Calculated properties

NaSrP (P63/mmc) by HSE06 hybrid DFT → net magnetic moment μ 0.00 Bohr magnetons per atom
orthorhombic Be4NbRh (Cmmm, orthorhombic) by r2SCAN meta-GGA → net magnetic moment μ 0.00 Bohr magnetons per atom
tetragonal AlCNa (P4/nmm, tetragonal) by r2SCAN meta-GGA → net magnetic moment μ 0.00 Bohr magnetons per atom
O3-lithium cobaltate by r2SCAN+rVV10 → net magnetic moment μ 0.00 Bohr magnetons per atom
orthorhombic FeO8Ti3 (Cmmm, orthorhombic) by r2SCAN+U → net magnetic moment μ 0.00 Bohr magnetons per atom
monoclinic AlH2In3Te4 (P2/m, monoclinic) by r2SCAN meta-GGA → net magnetic moment μ 0.00 Bohr magnetons per atom
orthorhombic Ba3ZnTa2O9 (barium zinc tantalum oxide) (Immm, orthorhombic) by r2SCANh → net magnetic moment μ 0.00 Bohr magnetons per atom
orthorhombic AlH5K2Na (Pmm2, orthorhombic) by r2SCAN meta-GGA → net magnetic moment μ 0.00 Bohr magnetons per atom
monoclinic ClIPd (Pc, monoclinic) by r2SCAN+rVV10 → net magnetic moment μ 0.00 Bohr magnetons per atom
NaGdSe2 (R-3m) by DFT (PBE) → net magnetic moment μ 0.00 Bohr magnetons per atom
tetragonal AlMo2ReSi5 (I4mm, tetragonal) by r2SCAN meta-GGA → net magnetic moment μ 0.00 Bohr magnetons per atom
hexagonal Os (osmium) (P6_3/mmc, hexagonal) by DFT (PBE) → net magnetic moment μ 0.00 Bohr magnetons per atom